Computed values

formula, theory, remark, result
a-In₀.₃₉Zn₀.₃₂Sn₀.₂₉Ox, r2SCAN+rVV10, a learned potential made the glass, harmonic phonon specific heat at 500 K 0.454 J/g·K; harmonic phonon specific heat at 600 K 0.467 J/g·K
amorphous Hf55Mg40La5 oxide, r2SCAN+rVV10, a learned potential made the glass, harmonic phonon specific heat at 100 K 0.138 J/g·K; harmonic phonon specific heat at 150 K 0.213 J/g·K; harmonic phonon specific heat at 200 K 0.272 J/g·K; harmonic phonon specific heat at 250 K 0.316 J/g·K; harmonic phonon specific heat at room temperature 0.348 J/g·K; harmonic phonon specific heat at 400 K 0.388 J/g·K
a-Ta₀.₅₃Si₀.₂₁Al₀.₁₃Ti₀.₁₃O₂.₂, r2SCAN+rVV10, a learned potential made the glass, harmonic phonon specific heat at 100 K 0.152 J/g·K; harmonic phonon specific heat at 150 K 0.229 J/g·K; harmonic phonon specific heat at 200 K 0.291 J/g·K; harmonic phonon specific heat at 250 K 0.340 J/g·K; harmonic phonon specific heat at room temperature 0.378 J/g·K; harmonic phonon specific heat at 400 K 0.431 J/g·K
amorphous Co65P19Ta16, r2SCAN meta-GGA, a learned potential made the glass, harmonic phonon specific heat at 100 K 0.178 J/g·K; harmonic phonon specific heat at 150 K 0.241 J/g·K; harmonic phonon specific heat at 200 K 0.276 J/g·K; harmonic phonon specific heat at 250 K 0.296 J/g·K; harmonic phonon specific heat at room temperature 0.308 J/g·K; harmonic phonon specific heat at 400 K 0.322 J/g·K
W₀.₆₃Ti₀.₁₉Al₀.₁₈ metallic glass, r2SCAN meta-GGA, a learned potential made the glass; some cells are partly ordered, harmonic phonon specific heat at 500 K 0.187 J/g·K; harmonic phonon specific heat at 600 K 0.189 J/g·K
amorphous Sb21S61Te18, r2SCAN+rVV10, a learned potential made the glass, harmonic phonon specific heat at 100 K 0.233 J/g·K; harmonic phonon specific heat at 150 K 0.284 J/g·K; harmonic phonon specific heat at 200 K 0.313 J/g·K; harmonic phonon specific heat at 250 K 0.329 J/g·K; harmonic phonon specific heat at room temperature 0.339 J/g·K; harmonic phonon specific heat at 400 K 0.350 J/g·K
amorphous As36Ge28S36, r2SCAN+rVV10, a learned potential made the glass, harmonic phonon specific heat at 100 K 0.245 J/g·K; harmonic phonon specific heat at 150 K 0.314 J/g·K; harmonic phonon specific heat at 200 K 0.352 J/g·K; harmonic phonon specific heat at 250 K 0.374 J/g·K; harmonic phonon specific heat at room temperature 0.388 J/g·K; harmonic phonon specific heat at 400 K 0.403 J/g·K
"amorphous silicon magnesium boron oxynitride (Mg/(Si+Mg+B) = 0.39, B/(Si+Mg+B) = 0.08, N/(N+O) = 0.15)", r2SCAN+rVV10, a learned potential made the glass, harmonic phonon specific heat at 500 K 1.02 J/g·K; harmonic phonon specific heat at 600 K 1.09 J/g·K
amorphous Hf39Zr36La25 oxynitride with 6% N, r2SCAN+rVV10, a learned potential made the glass, harmonic phonon specific heat at 100 K 0.145 J/g·K; harmonic phonon specific heat at 150 K 0.214 J/g·K; harmonic phonon specific heat at 200 K 0.266 J/g·K; harmonic phonon specific heat at 250 K 0.304 J/g·K; harmonic phonon specific heat at room temperature 0.331 J/g·K; harmonic phonon specific heat at 400 K 0.365 J/g·K
"amorphous silicon-hydrogen (76 at.% Si and 24 at.% H, 2.329 g/cc)", r2SCAN+rVV10, a learned potential made the glass, harmonic phonon specific heat at 100 K 0.308 J/g·K; harmonic phonon specific heat at 150 K 0.476 J/g·K; harmonic phonon specific heat at 200 K 0.615 J/g·K; harmonic phonon specific heat at 250 K 0.720 J/g·K; harmonic phonon specific heat at room temperature 0.797 J/g·K; harmonic phonon specific heat at 400 K 0.895 J/g·K
amorphous Ge10Sb8Te82, r2SCAN+rVV10, a learned potential made the glass, harmonic phonon specific heat at 500 K 0.203 J/g·K; harmonic phonon specific heat at 600 K 0.204 J/g·K
"amorphous aluminum silicon oxynitride (Si/(Al+Si) = 0.38, N/(N+O) = 0.5)", r2SCAN+rVV10, a learned potential made the glass, harmonic phonon specific heat at 100 K 0.197 J/g·K; harmonic phonon specific heat at 150 K 0.362 J/g·K; harmonic phonon specific heat at 200 K 0.512 J/g·K; harmonic phonon specific heat at 250 K 0.640 J/g·K; harmonic phonon specific heat at room temperature 0.744 J/g·K; harmonic phonon specific heat at 400 K 0.894 J/g·K